Simulation summary

Within r2SCAN, Mg$_6$SSe$_5$ [Cm, monoclinic] (remark: doubtful) is found to have a reciprocal of the direction-averaged inverse hole effective mass of 0.604 mₑ.
Within r2SCAN, CuNi$_2$Ge$_2$ [Pmma, orthorhombic] is found to have a formation energy from the elements of -0.2 eV per atom.
Within PET-OMat-S (machine-learned potential), MgVAs$_2$ [P6$_3$/mmc, hexagonal] is found to have a modulus of rigidity (Hill average) of 38.92 GPa, an aggregate Young's modulus Y (VRH) of 99.47 GPa, an elastic stiffness coefficient c$_{11}$ of 102.8 GPa, an elastic stiffness coefficient c$_{12}$ of 41.06 GPa, an elastic stiffness coefficient c$_{13}$ of 64.33 GPa and an elastic stiffness coefficient c$_{33}$ of 155.9 GPa.
A two-dimensional crystal of GaTe (gallium(II) telluride) (parallel bilayer, Te-on-Te stacking) was studied in HSEsol, where its E$_{vac}$ − E$_{VBM}$ equals 5.5 eV.
Within r2SCAN+rVV10, TiReS$_2$Se$_2$ [P3m1, trigonal] is found to have a computed energy band gap of 0.0 eV.
MgCu$_2$Si [P6$_3$/mmc, hexagonal] was studied in MACE-MPA-0 (machine-learned potential), where its B$_0$ equals 91 GPa.
ordered Mg$_{0.25}$Cd$_{0.25}$Zn$_{0.5}$Te [P3m1, trigonal] (superlattice with a 1 + 1 repeat) was studied in PBEsol, where its formation energy from the elements equals -0.5 eV per atom.
A two-dimensional crystal of MoSeTe (bilayer, 180° twist, Se on top of Te) was studied in LDA, where its computed energy band gap equals 0.7 eV.
Within PBEsol, TaNb3BiAsP2 [Pm] (2 + 2 superlattice) is found to have a V/N of 18 A^3/atom.
Within PET-OMat-S (machine-learned potential), CdHgZnS$_3$ [P3m1, trigonal] is found to have a V/N of 24 A^3/atom.
Within PBE, ScNb [P-6m2] (3 + 3 superlattice) is found to have a volumetric mass density of 5.369 g/cm³, a mean nearest-neighbour (NN) spacing of 2.940 Å, a lattice parameter along the a axis of 3.212 Å, a unit-cell edge length c of 14.32 Å, an avg. distance from Sc to its 12 NNs of 3.197 Å and an avg. distance from Nb to its 12 NNs of 3.041 Å.
Within HSE06@PBE, ordered Al$_{0.5}$Ga$_{0.5}$P$_{0.5}$As$_{0.25}$Sb$_{0.25}$ [C2, monoclinic] (superlattice with a 1 + 1 repeat) is found to have a computed energy band gap of 1.6 eV.